Computed values

At the r2SCAN+D3(BJ) level, an isolated sheet of InGaSe₂ (space group Pmma, #51) (2L) shows a hole eff. mass (directional harmonic avg.) of 2.679 mₑ.